First-principles data

At the HSE06 level, Ag on Si's site next to interstitial H in diamond cubic Si [Fd-3m] (net spin 1 μB at charge -1 and 0 μB at charge -2) (remark: one charge would lose its carrier to a band; this level is far from its measurements) shows a mass-weighted atomic displacement between the relaxed -1 and -2 charge states of 1.54 amu^½ Å and a largest shift in atomic position between the relaxed -1 and -2 charge states of 0.09 Å. According to r²SCAN on HSE06 geometries, B$_{Ga}$ in GaN (gallium nitride) (charge +1, spin 1/2, about C3v symmetry, nucleus: N with 3 Ga at 1.93 Å, with the most spin) (remark: in a test radical the isotropic part was over 25% off the all-electron value) has a ¹⁴N isotropic hyperfine coupling constant of 54.6 MHz and a ¹⁴N anisotropic hyperfine constant b (A∥ = a + 2b) of 35.9 MHz. At the RPBE on r²SCAN+rVV10 geometries level, a shorted capacitor of wurtzite Al0.67Sc0.33N (0001) between Ru(0001) electrodes (8 cation planes thick, ordered alloy with zigzag chains of the rarer cation, hcp Ru strained to fit the film, abrupt single-domain model) (remark: the same calculation in HSE06 missed its lab check) shows an n-type Schottky barrier with polarisation pointing away from the interface of 1.27 eV, an n-type Schottky barrier with polarisation pointing towards the interface of 1.56 eV, a depth of the valence-band maximum below the electrode Fermi level (P away from the interface) of 1.73 eV and a depth of the valence-band maximum below the electrode Fermi level (P toward the interface) of 1.44 eV. At the ωB97M-V/SMD//B3LYP-D4 level, the wet-etch step in which HF in water breaks the Si-C bond of the SiC or SiCO model cluster Si(OH)$_3$-CH$_2$SiH$_3$ (explicit solvation by 4 extra waters, 1 molar etchant, dissociative channel) (remark: this method missed its lab check) shows a free energy of the pre-reaction complex with respect to the isolated reactants at 25 °C of 19.0 kJ mol⁻¹, a Gibbs energy of the first transition state relative to the separated reactants (Si-C breaks and 2 H transfers, 25 °C) of 160.2 kJ/mol, a ΔG of INT relative to isolated reactants at 25 °C (bond broken, vacated site empty) of 123.5 kJ mol⁻¹, a Gibbs energy at 25 °C of the 2nd TS (Si–F bond formation, 2 hydrogen transfers) minus that of the separated reactants of 143.3 kJ mol⁻¹ and a Gibbs free energy of the product complex relative to the separated reactants at 25 °C of -81.2 kJ mol⁻¹. At the transition-state theory on optB88-vdW//r²SCAN+rVV10 level, the reaction Hf(NEtMe)4 → C12H31HfN4* + H* (by C-H scission; Hf(NEtMe)4 = tetrakis(ethylmethylamido)hafnium) at a full inhibitor layer of ethanol (bound by EtOH → C2H5O* + ½ H2; 4.7 per nm²), less one molecule per cell, on bare Cu(111) slab (1.48 nm² slab cell, gas phase at 10 Pa) (remark: not checked against measurements; a product has no bond to the surface, and might desorb; with estimated vibrations) shows a log10 of the rate constant of the reverse reaction in s⁻¹ at 250 °C of 11.0. At the r2SCAN level, a Ga atom (bonded to 5 O; 3.42 Å from the defect) at an O vacancy (charge +2; the missing O was bonded to 2 In and 2 Ga; nearest metals Ga at 2.2 Å, In at 2.3 Å, In at 2.5 Å, Ga at 2.8 Å and Zn at 3.3 Å) in amorphous 4:1:1 indium-gallium-zinc oxide (remark: not checked against measurements; a learned potential made the glass; includes a lasting rearrangement of the glass; without the cell's charged background, about 0.2 eV higher per unit of positive charge; with the core hole its sign may differ) shows a Ga 1s binding energy shift in the initial-state approximation, relative to the Ga mean in the pristine film of -0.19 eV and an initial-state ΔBE(Ga 1s) vs. the same atom without the defect of -0.33 eV. According to HSE06-D3(BJ)//r²SCAN+rVV10, the reaction N-H* + MoCl5 → N-MoCl4* + HCl at a full inhibitor layer of methanesulfonic acid (bound by MeSO3H + NH2* → CH3SO3* + NH3; 3.4 per nm²) on amorphous Si$_3$N$_4$ surface with 4.3 NH$_2$ nm⁻² and 4.3 NH nm⁻² (slab cell with a surface area of 1.16 nm²) (remark: not checked against measurements; an unconfirmed saddle; its edge-sharing tetrahedra may be unusually reactive; one patch of a glass that a learned potential made; the slab has a lower form) has an E$_{TS}$ − E(separated reactants) of 1.11 eV, an E$_{TS}$ − E$_{IS}$, with the adsorbed state as initial state (IS) of 2.00 eV and a transition-state energy difference between the inhibited and uninhibited surfaces (inhibited − uninhibited, each at its best site) of 2.38 eV. According to DD-r²SCAN, a nearest-neighbor V$_{Ge}$–H$_{i}$ pair in Ge (germanium) (μ$_{tot}$(q = -1) = 0 μB, μ$_{tot}$(q = -2) = 1 μB) (remark: the spin is unsure; depends on the cell's size) has a mass-weighted atomic displacement between the relaxed -1 and -2 charge states of 1.38 amu^½ Å and a largest shift in atomic position between the relaxed -1 and -2 charge states of 0.06 Å.